Computed values

| Compound | Space group | System | Theory | Remark | Result |
|---|---|---|---|---|---|
| CoNiGe₄ | Fmmm | Al substitutional on Ge (Al(Ge)), 1 in every 16 substituted | DFT-PBEsol | - | density of states within about 0.4 eV of the Fermi level 0.389 states/eV per atom |
| MgZn₂S₂Se | Imm2 | - | rev-vdW-DF2 | - | calculated band gap 1.95 eV |
| CaLa₂Ir | R3̄m | - | PET-OMAD-S (machine-learned potential) | without LO-TO splitting | highest zone-center phonon frequency 135 cm⁻¹ |
| Y2Au2Sn | P42/mnm | (100) surface, 11.7 Å film | PET-MAD-S 1.6 (machine-learned potential) | - | surface energy 1.29 J/m² |
| elemental gallium-III | I4/mmm | (110) slab, 18.0 Å thick | PBEsol+D3 | - | density of states within about 0.2 eV of the Fermi level 0.398 states/eV per atom |
| β-nickelous oxalate | - | - | DD-RSH-CAM | not the ground state | largest spin moment on one atom 1.847 μB |
| SrYLuF₈ | C2 | - | PET-MAD-S 1.6 (machine-learned potential) | - | formation energy -4.42 eV per atom |
| LaCoIrGe2 | I-4m2 | (100) surface, 8.2 Å film | hybrid DFT (HSE06) | - | work function 4.12 eV |
| Nb₁₀Sn₇ | P3̄1m | Ga substitutional on Sn (Ga(Sn)) (6-fold site), 1 in every 14 substituted | hybrid DFT (HSE06) | - | density of states within about 0.4 eV of the Fermi level 0.469 states/eV per atom |
| MgGa₂ | I4/mmm | (110) slab, 10.7 Å thick | hybrid DFT (HSE06) | - | calculated band gap 0.00 eV |
| KAgSe | P4/nmm | (100) surface, 13.3 Å film | DFT-PBEsol | - | electron affinity 3.02 eV |
| PdAuSnSb | P3m1 | (112̄0) slab, 6.3 Å thick | N12 | - | surface energy 0.72 J/m² |
| K₂SCl₆ | Fm3̄m | neutral vacant Cl site (Va(Cl)), supercell size: 36 atoms | DFT (LDA) | - | net spin moment of the cell 1 μB; largest spin moment on one atom 0.505 μB |
| Nb6Ni7 | - | (10-11) film, about 8 Å thick | DFT (r2SCAN) | - | work function 4.16 eV |
| Rb2VSe5 | C2 | (001) surface, 14.8 Å film | DFT (r2SCAN) | not the ground state | net magnetic moment 0.04 μB per atom |
| BaAu11Zn | C2/m | - | DFT (r2SCAN) | - | formation energy -0.26 eV per atom |
| In₇AlSb₈ | Amm2 | neutral Al antisite on the Sb site (Al(Sb)) (site 4 of 4), supercell size: 32 atoms | DFT (r2SCAN) | - | mean outward shift of the defect site's first shell of neighbours -0.127 Å; largest shift of a host atom 0.167 Å |
| In₄GaNAs₄ | I4̄ | (100) slab, 18.2 Å thick | DFT-PBEsol | - | calculated smallest direct gap 0.414 eV |
| Ba₂Sr₃Ca₄ | C2/m | (001) slab, 8.6 Å thick | hybrid DFT (HSE06) | - | calculated band gap 0.00 eV |
| AcZnPO | P4/nmm | (100) slab, 18.3 Å thick | hybrid DFT (HSE06) | - | calculated band gap 1.64 eV |
| Hf₃Zn₂ | P4/mmm | (101) slab, 6.3 Å thick | HISS | - | calculated band gap 0.00 eV |
| NaMg₁₅C₂₄ | Cm | - | DFT-PBEsol | doubtful: the moment doesn't fit the electron count, so bands are partly filled on this k-mesh | largest spin moment on one atom 0.036 μB |
| KAuBr6 | P-1 | Sr substituting for K, 1 in 4 | vdW-DF | doubtful: it includes the strain energy of another functional's geometry | substitution energy -2.20 eV |
| Ba₂SrFeO₆ | I4/m | (100) slab, 5.9 Å thick | DFT-PBEsol | - | mean distance to the nearest neighbour 2.023 Å; distance between the film's outermost nuclei 4.690 Å; shortest distance between two atoms 1.672 Å |
| HfZr2TiN4 | P3m1 | (11-20) surface, 4.6 Å film | rev-vdW-DF2 | - | work function 3.73 eV |
| K₄NaAt₅ | R3̄m | (112̄0) slab, 10.0 Å thick | r2SCAN+rVV10 | - | ionization potential 5.42 eV |
| AgRh₅Se₈ | I4̄m2 | - | HISS | - | density of states within about 0.4 eV of the Fermi level 0.344 states/eV per atom |
| BiRuF6 | R-3 | - | r2SCANh | doubtful | calculated widest gap near the Fermi level 1.903 eV |
| Hf₂Ta₃ | - | (001) surface slab, approximately 9 Å thick, {433} in cubic notation | DFT-PBEsol | - | work function 3.49 eV |
| fct CoPt | - | Li substitutional on Pt (Li(Pt)), 1 in every 16 substituted | r2SCAN+rVV10 | - | density of states within about 0.4 eV of the Fermi level 0.810 states/eV per atom; spin polarisation near the Fermi level -65.26 %; net spin moment of the cell 39.02 μB; largest spin moment on one atom 2.196 μB |
| TeO₂ (tellurium(IV) oxide) | Fdd2 | (010) slab, 7.9 Å thick | DFT-PBEsol | - | electron affinity 3.06 eV |
| Pb₈SSe₆Te | Cmmm | Sb substitutional on Se (Sb(Se)) (site 2 of 2), 1 in every 12 substituted | rev-vdW-DF2 | doubtful | net spin moment of the cell 0.324 μB; largest spin moment on one atom 0.053 μB |